Simulation summary

Formula; Symmetry; Case; Theory; Result
Nb3O8Ta; Cmmm; -; PBEsol; density of electronic states g(E) within roughly 0.4 eV on either side of the Fermi level 0.469 states/eV per atom
Ga3Ge2; R-3m; in the Sn3Ge2 lattice; rev-vdW-DF2; calculated band gap Eg 0.0 eV
GaInSSe; -; two-dimensional crystal, ε = +2% along the shortest lattice translation, zero transverse strain; PBE; electron effective mass 0.20 m₀
In2N6Sc3Y; Cm; -1.5% [100] uniaxial strain; PBE; calculated band gap Eg 1.0 eV